MeSO3H adsorbed on W(110), with half a layer of O in threefold hollows (2×1), coverage 0.88 × 10¹⁴ cm⁻², molecular state by r2SCAN+rVV10 (remark: at best metastable, as a reacted form is lower in r2SCAN+rVV10) → shortest adsorbate–surface O–W distance 2.22 angstrom, shortest hydrogen-to-acceptor distance, O-H···O, with the H from the adsorbate 1.51 angstrom, largest S-O bond length change upon adsorption -0.065 angstrom, largest O-H bond length change upon adsorption 0.061 angstrom, largest S-C bond length change upon adsorption -0.010 angstrom